Calculated properties

optB88-vdW//rev-vdW-DF2 gives SiBr(a) + H(a) → HBr(a) + Si(a) on W(110) (remark: not checked against measurements) a reaction energy with each species adsorbed separately of 1.62 eV.
r2SCAN+rVV10 gives perovskite-type KTaO₃ in which niobium replaces 6 of the tantalum atoms in 8 formula units (one quasi-random cell, stress-free, space group Cm) (remark: not checked against measurements; one mode may be slightly unstable) a mean distance between potassium and its coordinating neighbours of 2.824 Å, a shortest bond distance involving potassium of 2.760 Å, a K-site ECoN of 11.9, a maximum displacement d_max of K from its ideal site of 0.08 Å, a mean distance between niobium and its coordinating neighbours of 1.972 Å and a shortest bond distance involving niobium of 1.891 Å.